HSE06 gives BaLa2O4 [Pnma] a ΔEf of -3.2 eV per atom.